When SrCaMg4 (P63mc) is calculated with r²SCAN (remark: doubtful: it includes the strain energy of another functional's geometry), the energy of mixing from CaMg2 and SrMg2 in the P63/mmc structure is 3.294 meV/atom.